- monoclinic HfO2(010) between W(110) electrodes with 5.6 more O per nm², W atom (bonded to 2 O at 2.18 to 2.35 Å and 7 W at 2.59 to 3.15 Å; 2.7 Å from the defect's centre; in the electrode's outer plane) at a W vacancy (in the electrode's outer plane) in a stack: r2SCAN ΔSCF (remark: atoms' shifts narrowly missed their lab check; one small model of the interface) core-level W 4f7/2 binding energy (from the Fermi level, calibrated to one measured line) 31.38 eV, core-level W 4f binding-energy shift (relative to the mean line inside the electrode without the defect) 0.28 eV
- β-Ga2O3 in C2/m, interstitial Ti: r²SCAN distance from the Ti atom to its nearest neighbour, O (charge +4) 1.83 Å, distance from the Ti atom to its nearest neighbour, O (charge +3) 1.89 Å, distance from the Ti atom to its nearest neighbour, O (charge +2) 1.88 Å
- bare α-Al2O3(0001), ordered monolayer of the amine C6H7N (R-NH2 → RNH2*, R = phenyl): BEEF-vdW on rev-vdW-DF2 geometries (remark: not checked against measurements; a small difference, which magnifies errors) reaction energy per added molecule (on going from 2.56 to 3.41 per nm², negative if favourable) -1.6 eV, reaction energy per added molecule (on going from 3.41 to 5.11 per nm², negative if favourable) 0.3 eV
- SiH3(NMe2) adsorbed on hydroxylated bixbyite Y2O3(111), with 3.1 bridging OH per nm², non-dissociative adsorption, θ = 0.52 nm⁻²: r2SCAN+rVV10 shortest bond from adsorbate N to surface Y 2.79 Å, shortest bond from adsorbate H to surface Y 2.29 Å, shortest bond from adsorbate Si to surface O 1.68 Å, largest change in Si-H bond length on adsorption 0.123 Å, largest change in Si-N bond length on adsorption 0.100 Å, largest change in C-N bond length on adsorption 0.012 Å
- near-interface H interstitial at coherently strained Al0.25Ga0.75N on GaN(0001), depth 2.7 Å in GaN from interface 1 between Ga-face (0001) GaN and Al0.25Ga0.75N, coordinated by 1 N at q = +1, by 3 Ga at q = -1: HSE06 (remark: one site in one model; its depth differs with its charge; this method missed its lab check) transition level above valence band of GaN (+1/-1) 2.88 eV, transition level below conduction band of GaN (+1/-1) 0.33 eV, transition level above valence band of Al0.25Ga0.75N (+1/-1) 3.11 eV, transition level below conduction band of Al0.25Ga0.75N (+1/-1) 0.60 eV
- surface-bound HCl on silicon-terminated NbSi2(10-12): rev-vdW-DF2 zero-point energy change on adsorption 0.02 eV, net Bader charge on the adsorbate -0.08 e, work function change on adsorption (one adsorbate per 1.53 nm²) 0.23 eV, highest harmonic wavenumber of the adsorbate 2510 cm-1
- a-HfO2 (6.7 OH/nm²), reaction PhCOOH → C7H5O2* + H* (by O-H scission; PhCOOH = benzoic acid), 1.19 nm² supercell: rev-vdW-DF2//r2SCAN+rVV10 (remark: not checked against measurements; one patch of a glass that a learned potential made; other bonds change too) reaction energy (from the separated reactants to the adsorbed products) -1.38 eV
- bare monoclinic HfO2(-111), reaction Hf(tfac)* + Htfac(g) → Hf(tfac)2* + H* (on O) (tfac = trifluoroacetylacetonate) at a top Hf atom (originally bonded to 6 O), 1.31 nm² cell: ωB97M-V//r2SCAN+rVV10 (remark: not checked against measurements; a state may be metastable) reaction energy of the ligand's uptake -2.46 eV
- aqueous cleavage of the Si-Si bond of SiH3-SiH3 (a cluster model of silicon) by water (helped by F⁻), extra explicit H2O: 3, etchant: 1 mol/L, pathway: direct, no adduct: PBE0-D3(BJ)/SMD//B3LYP-D4 (remark: this method missed its lab check; no saddle was found, so a constrained structure stands in for it) Gibbs energy of the first transition state relative to the separated reactants (Si-O forms, Si-Si breaks and H transfer, 25 °C) 109.9 kJ/mol
- a-SiO2 (4.1 OH/nm²), reaction C3H9Si* + NH3 → C3H11NSi + H* at a full inhibitor layer of (dimethylamino)trimethylsilane (bound by SiMe3(NMe2) + H* → SiC3H9* + C2H7N; 2.8 per nm²), surface cell area 1.45 nm², p = 10 Pa: transition-state theory on optB88-vdW//r2SCAN+rVV10 (remark: r2SCAN+rVV10 missed its lab check on layers' densities and losses; one patch of a glass that a learned potential made; the loss may only thin the layer; the slab has a lower form) log10 of the net rate per site in s⁻¹, ignoring competing reactions (150 °C) -11.6, log10 of the net rate per site in s⁻¹, ignoring competing reactions (250 °C) -9.4, log10 of the net rate per site in s⁻¹, ignoring competing reactions (350 °C) -7.9, log10 of the net rate per site in s⁻¹, ignoring competing reactions (450 °C) -6.7
- decomposition of chemisorbed or physisorbed CH3C(CH3)N to surface-bound CH3C(CH2)N and H on Al/Ni-terminated NiAl(110): harmonic transition-state theory on rev-vdW-DF2 (remark: this method missed its lab check on barriers) log10 of the forward rate constant in s⁻¹ (200 °C) 4.1, log10 of the forward rate constant in s⁻¹ (300 °C) 5.7, log10 of the forward rate constant in s⁻¹ (400 °C) 6.9, log10 of the backward rate constant in s⁻¹ (300 °C, per site at unit coverages) 8.0
- bare Ge(100), with buckled dimers (p(2×2)), recoil ejection of Ge from the surface, kick along the outward normal to the Ge atom, which has 3 Ge-Ge bonds to the surface and is outermost, 1.28 nm² cell at 0 K: RPBE on r2SCAN geometries (remark: the same calculation in r2SCAN missed its lab check on differences between elements' cohesive energies) frozen-atom removal energy (to take neutral Ge far away with every atom frozen) 4.39 eV
- reaction Ti(CH3CH(CH3)O)* → Ti* + CH3CH(CH3)O* on Si-terminated C54-TiSi2(111): harmonic transition-state theory on optB88-vdW//rev-vdW-DF2 (remark: the same calculation in rev-vdW-DF2 missed its lab check on barriers; no saddle was found on the path) log10 of the forward rate constant in s⁻¹ (200 °C) 0.1, log10 of the forward rate constant in s⁻¹ (300 °C) 2.4, log10 of the forward rate constant in s⁻¹ (400 °C) 4.0, log10 of the backward rate constant in s⁻¹ (300 °C, per site at unit coverages) 11.3
- adsorbed WF6 on an unsupported WSe2 monolayer, non-dissociative adsorption, θ = 0.66 nm⁻²: HSE06-D3//r2SCAN+rVV10 (remark: not checked against measurements; the gap nearly closes, so it's sensitive to the cell and method) adsorption energy (negative if bound) -0.47 eV
- Cu_5 on Si(100)-(2×1) fully terminated by H at one H per dimer atom, adsorbed without reacting with the surface: r2SCAN+rVV10 (remark: this method missed its lab check; rests on an intact structure that is metastable against reacting with the surface) energy of the heaped or upright form less the flat-lying form 0.18 eV
- the gas-phase dissociation MoF2Cl4⁺ → MoF2Cl3 + Cl⁺: ωB97M-V//ωB97X-D3(BJ) (remark: not checked against measurements; far from the other functionals) dissociation energy at 0 K 3.88 eV